DFT results

| Crystal | System | Theory | Remark | Result |
|---|---|---|---|---|
| AlN (aluminum nitride) | nitrogen-silicon pair (N<sub>i</sub>–Si<sub>Al</sub>), charge -1, spin 1/2, about C1 symmetry, nucleus: Al with 4 N at 1.86 to 1.90 Å, 4.98 Å from the atom with the most spin | r²SCAN on HSE06 geometries | this charge is never the stable one; the isotropic part lacks core polarization | isotropic ²⁷Al hyperfine coupling a 26.6 MHz; axial ²⁷Al hyperfine coupling b (A∥ = a + 2b) 1.07 MHz |
| amorphous In-Ga-Zn oxide (In:Ga:Zn = 10:1:1) | O atom (bonded to 1 In, 1 Ga and 1 Zn; 2.99 Å from the defect) at interstitial H (charge -1; as H on metal; nearest metals In at 1.7 Å, Zn at 2.2 Å, Ga at 3.0 Å, In at 3.1 Å and In at 3.5 Å) | HSE06 on r²SCAN geometries | such values missed their lab check; a learned potential made the glass; usually not the lowest form at this charge; includes a lasting rearrangement of the glass; the sign means little, as η is near 1 | quadrupole coupling C_Q of ¹⁷O 4.93 MHz |
| amorphous Ga-Zn-O with Ga:Zn = 1:2 | O atom (neighbours Ga at 1.93 Å (which has 3 O), Zn at 1.94 Å (4 O), Zn at 1.99 Å (4 O), Zn at 2.04 Å (3 O); 2.41 Å from the defect) at an O vacancy holding two H (charge 0; as two H on metals; the missing O was bonded to 1 Ga and 3 Zn; nearest metals Ga at 1.7 Å, Zn at 2.2 Å, Zn at 2.4 Å, Zn at 2.5 Å and Zn at 3.3 Å) | LAK ΔSCF on r²SCAN geometries | not checked against measurements; a learned potential made the glass; includes a lasting rearrangement of the glass | core-level O 1s binding-energy shift (relative to its element's mean in the defect-free film) 0.23 eV |
| bare Pt(111) slab | Cl atom (bonded to 3 Pt of the surface) of the adsorbed product of the step AlCl3 → AlCl2* + Cl*, surface coverage 0.94 nm⁻² | r²SCAN ΔSCF on r²SCAN+rVV10 geometries | not checked against measurements; the program warned about the relaxation's electronic state; the product may have lower forms | core-level Cl 2p3/2 binding-energy shift (relative to Cl bonded to Al in gaseous AlCl3, after adding the adsorbate-free surface's work function) -2.20 eV; initial-state part of the Cl 2p3/2 shift (relative to Cl bonded to Al in gaseous AlCl3, after adding the adsorbate-free surface's work function) 1.73 eV; final-state (screening) part of the Cl 2p3/2 shift (relative to Cl bonded to Al in gaseous AlCl3, after adding the adsorbate-free surface's work function) -3.93 eV |
| bare Ge(100), with buckled dimers (p(2×2)) | band of the C-C stretch of CH3 bonded to C (mixed with the rock of CH3 bonded to N; the highest in wavenumber of 3 such; one mode per cell) at the reacting site after the step Hf(NEtMe)4 → Hf(NEtMe)3* + NEtMe*, 1.3 nm² cell | rev-vdW-DF2 | the product may have lower forms | mean length of the stretching bonds 1.518 Å |
| α-cristobalite SiO<sub>2</sub>(101) with a single-silanol density of 4.9 nm⁻² | band of the O-H stretch of OH bonded to Si (one mode per cell) at the reacting site after the step Zr-O-H* + HfCl4 → Zr-O-HfCl3* + HCl (earlier: ZrCl4 binds at O-H and loses Cl as HCl, then H2O replaces the grafted group's Cl with OH, releasing HCl (three times)), 1.6 nm² per periodic cell | r²SCAN+rVV10 | not checked against measurements; the product may have lower forms | infrared intensity (per cell, field normal to the surface) 3.5 km/mol |
| bare iridium (111) substrate | gain peak (mostly the C-C stretch of CH bonded to two C and Ru) in the infrared difference spectrum (after less before, reacting groups only, field normal to the surface, 20 cm-1 line width) of the step Ru(EtCp)2 → C14H17Ru* + H* (Ru(EtCp)2 dissociates at a C-H bond of an ethyl's CH3), 1.0 nm² per periodic cell | r²SCAN+rVV10 | such values missed their lab check in r2SCAN+rVV10; the product may have lower forms | harmonic wavenumber 1495 cm-1 |
| the reactant complex of the gas-phase ligand exchange ScCp3 + AlCl3 → ScCp2Cl + AlCpCl2 | singlet | ωB97X-D3(BJ) | - | Sc-C distance (bond that the reaction breaks) 2.51 Å; Sc-C Mayer bond order (bond that the reaction breaks) 0.96; Al-Cl distance (bond that the reaction breaks) 2.12 Å; Al-Cl Mayer bond order (bond that the reaction breaks) 1.12; Sc-Cl distance (bond that the reaction forms) 5.79 Å; Sc-Cl Mayer bond order (bond that the reaction forms) 0.00 |
| adsorbate-free Ni(111) surface | ordered monolayer of the thiol C6HF5S (R-SH → RS* + ½ H2, R = pentafluorophenyl), 3.85 molecules per square nanometre, with 2 in the computational cell | BEEF-vdW on rev-vdW-DF2 geometries | this kind of calculation missed its lab check; such changes were mostly too negative | change in work function on coating 0.16 eV |
| SiMe3(NHSiMe3) adsorbed on aminated monoclinic HfO2(001), with 3.8 bridging NH2 and 3.8 bridging OH per nm² | molecular adsorbate, areal density 0.95 nm⁻² | r²SCAN+rVV10 | the surface is metastable, as it has a lower form | net Bader charge on the adsorbate -0.02 e; vacuum level shift on adsorption 0.10 eV |
| dissociation of adsorbed SiH<sub>2</sub>I<sub>2</sub> into adsorbed SiH<sub>2</sub>I and adsorbed I on the Si-terminated (011) surface of PtSi (b < a < c setting) precovered with 17.7 Pt per nm² | slab cell with a surface area of 1.58 nm² | harmonic transition-state theory on RPBE//rev-vdW-DF2 | an adsorbed state may be short-lived; it may split as it lands; the saddle is mainly another motion than the bond's breaking; further bonds break past the saddle | log10 of the forward rate constant in s⁻¹ (200 °C) 10.6; log10 of the forward rate constant in s⁻¹ (300 °C) 10.9; log10 of the forward rate constant in s⁻¹ (400 °C) 11.1 |
| β-silicon nitride | hydrogen-vacancy pair (H<sub>i</sub>–V<sub>Si</sub>), total magnetic moment 1 μB for q = 0 and 0 μB for q = -1 | DD-r²SCAN | such barriers missed their lab check, and real ones can be far lower | Marcus capture barrier (hole capture at charge -1) 0.16 eV |